DFT results

r2SCAN+rVV10 shifted to the HSE06 gap run on C15H14F2O3S (space group P-1) finished: onset of direct absorption at 1 per μm = 4.92 eV, computed onset above band gap = 0.01 eV, onset of direct absorption at 10 per μm = 5.10 eV, direct absorption at 589 nm = 0.00 per μm, efficiency of an ideal solar cell 0.5 μm thick by direct absorption = 0.0 %
r2SCAN+rVV10 shifted to the HSE06 gap run on RbUOBr4 (space group C2/m) finished: onset of direct absorption at 1 per μm = 4.00 eV, computed onset above band gap = 0.82 eV, onset of direct absorption at 10 per μm = 4.08 eV, direct absorption at 589 nm = 0.00 per μm, efficiency of an ideal solar cell 0.5 μm thick by direct absorption = 0.2 %
r2SCAN shifted to the HSE06 gap run on Cs3Ag2F9 (space group P-3m1) finished: onset of direct absorption at 1 per μm = 2.90 eV, computed onset above band gap = 0.01 eV, onset of direct absorption at 10 per μm = 2.90 eV, direct absorption at 589 nm = 0.00 per μm, efficiency of an ideal solar cell 0.5 μm thick by direct absorption = 5.8 %
r2SCAN+rVV10 shifted to the HSE06 gap run on C12H11CdN5O6 (space group P-1) finished: onset of direct absorption at 1 per μm = 4.49 eV, computed onset above band gap = 0.02 eV, onset of direct absorption at 10 per μm = 5.19 eV, direct absorption at 589 nm = 0.00 per μm, efficiency of an ideal solar cell 0.5 μm thick by direct absorption = 0.0 %
r2SCAN shifted to the HSE06 gap run on X1-Er2SiO5 (remark: 4f levels left out) finished: onset of direct absorption at 1 per μm = 6.88 eV, computed onset above band gap = 0.36 eV, onset of direct absorption at 10 per μm = 7.49 eV, direct absorption at 589 nm = 0.00 per μm, efficiency of an ideal solar cell 0.5 μm thick by direct absorption = 0.0 %
r2SCAN shifted to the HSE06 gap run on RbCoC4O4 (space group C2/c) finished: onset of direct absorption at 1 per μm = 5.12 eV, computed onset above band gap = 0.01 eV, onset of direct absorption at 10 per μm = 5.18 eV, direct absorption at 589 nm = 0.00 per μm, efficiency of an ideal solar cell 0.5 μm thick by direct absorption = 0.0 %
r2SCAN shifted to the HSE06 gap with spin–orbit coupling run on BiP5O14 (space group Pnma) finished: onset of direct absorption at 1 per μm = 5.91 eV, computed onset above band gap = 0.02 eV, onset of direct absorption at 10 per μm = 5.91 eV, direct absorption at 589 nm = 0.00 per μm, efficiency of an ideal solar cell 0.5 μm thick by direct absorption = 0.0 %
r2SCAN+rVV10 shifted to the HSE06 gap run on TlCeSiS4 (space group P-1) finished: onset of direct absorption at 1 per μm = 3.38 eV, computed onset above band gap = 0.06 eV, onset of direct absorption at 10 per μm = 5.60 eV, direct absorption at 589 nm = 0.00 per μm, efficiency of an ideal solar cell 0.5 μm thick by direct absorption = 0.6 %
r2SCAN shifted to the HSE06 gap run on GaPO4 (space group P2_1) finished: onset of direct absorption at 1 per μm = 7.60 eV, computed onset above band gap = 0.94 eV, onset of direct absorption at 10 per μm = 8.17 eV, direct absorption at 589 nm = 0.00 per μm, efficiency of an ideal solar cell 0.5 μm thick by direct absorption = 0.0 %
r2SCAN shifted to the HSE06 gap run on NaZn(SO4)F (space group C2/c) finished: onset of direct absorption at 1 per μm = 7.77 eV, computed onset above band gap = 1.11 eV, onset of direct absorption at 10 per μm = 8.60 eV, direct absorption at 589 nm = 0.00 per μm, efficiency of an ideal solar cell 0.5 μm thick by direct absorption = 0.0 %
r2SCAN shifted to the HSE06 gap run on PbUO4 (space group C2/c) finished: onset of direct absorption at 1 per μm = 3.92 eV, computed onset above band gap = 0.24 eV, onset of direct absorption at 10 per μm = 4.34 eV, direct absorption at 589 nm = 0.00 per μm, efficiency of an ideal solar cell 0.5 μm thick by direct absorption = 0.2 %
r2SCAN shifted to the HSE06 gap run on Al2O3 (space group P21/c) finished: onset of direct absorption at 1 per μm = 6.57 eV, computed onset above band gap = 0.19 eV, onset of direct absorption at 10 per μm = 7.59 eV, direct absorption at 589 nm = 0.00 per μm, efficiency of an ideal solar cell 0.5 μm thick by direct absorption = 0.0 %
r2SCAN+rVV10 shifted to the HSE06 gap run on CsRbS (space group P4/nmm) finished: onset of direct absorption at 1 per μm = 3.51 eV, computed onset above band gap = 0.55 eV, onset of direct absorption at 10 per μm = 3.83 eV, direct absorption at 589 nm = 0.00 per μm, efficiency of an ideal solar cell 0.5 μm thick by direct absorption = 1.1 %
r2SCAN shifted to the HSE06 gap run on Li2NdReN4 (space group Pmn2_1) (remark: 4f levels left out) finished: onset of direct absorption at 1 per μm = 3.27 eV, computed onset above band gap = 0.04 eV, onset of direct absorption at 10 per μm = 3.53 eV, direct absorption at 589 nm = 0.00 per μm, efficiency of an ideal solar cell 0.5 μm thick by direct absorption = 2.4 %
r2SCAN+rVV10 shifted to the HSE06 gap run on K2Na2P2S6 (space group C2/m) finished: onset of direct absorption at 1 per μm = 4.66 eV, computed onset above band gap = 0.54 eV, onset of direct absorption at 10 per μm = 4.94 eV, direct absorption at 589 nm = 0.00 per μm, efficiency of an ideal solar cell 0.5 μm thick by direct absorption = 0.0 %
r2SCAN+rVV10 shifted to the HSE06 gap run on C8H10Ag2N6O4S (space group C2/c) finished: onset of direct absorption at 1 per μm = 3.60 eV, computed onset above band gap = 0.03 eV, onset of direct absorption at 10 per μm = 3.99 eV, direct absorption at 589 nm = 0.00 per μm, efficiency of an ideal solar cell 0.5 μm thick by direct absorption = 0.8 %